Computed values

| Compound | Space group | System | Theory | Calculated E_gap [eV] |
|---|---|---|---|---|
| Co3Ga2Al | P4/mmm | (110) surface, 8.0 Å film | r2SCAN | 0.00 |